Computed values

The reaction O-H* + MoCl5 → O-MoCl4* + HCl at a full inhibitor layer of butyl(dimethylamino)dimethylsilane (bound by SiMe2(nBu)(NMe2) + H* → SiC6H15* + C2H7N; 2.1 per nm²) on amorphous SiO2 with 4.1 OH/nm² (A = 1.45 nm² per cell) was studied in r²SCAN+rVV10 (remark: not checked against measurements; from a constrained structure, not a true saddle; one patch of a glass that a learned potential made; the slab has a lower form), where its transition-state energy (relative to the separated reactants) equals 0.50 eV, its activation barrier (from the adsorbed state) equals 1.17 eV and its shift of the transition-state energy by the inhibitor (inhibited less uninhibited surface, each at its best site) equals 0.91 eV.